First-principles data

Calculations on oxygen vacancy with 2 incorporated hydrogen atoms near the interface of amorphous Al2O3 on amorphous InGa3Zn2O8 (2.6 angstroms inside the InGa3Zn2O8 (amorphous) from interface 1) with TASK (remark: one site in one model; a metastable level in HSE06; the passivant doesn't stay bonded at the defect; includes a wider rearrangement of the stack; an unsure charge correction; its depth differs with its charge; the same calculation in HSE06 missed its lab check) yield a transition level above valence band of amorphous InGa3Zn2O8 (+3/+2) of 1.56 eV. With r2SCAN, we obtain for N replacing O, plus added H, near the interface of an amorphous HfO2 layer on amorphous InGa3Zn2O8 (6.4 angstroms inside the InGa3Zn2O8 (amorphous) from interface 1) (remark: one site in one model; the passivant doesn't stay bonded at the defect; includes a wider rearrangement of the stack; its depth differs with its charge; the same calculation in HSE06 missed its lab check) a transition level above valence band of amorphous InGa3Zn2O8 (+2/0) of 0.18 eV.